Computed values

crystal; symmetry; system; functional; density of states within about 0.4 eV of the Fermi level [states/eV per atom]
vanadium monosulfide; P-6m2, No. 187; neutral vanadium vacancy (Vac_{V}), 36-site supercell; r2SCAN meta-GGA; 0.657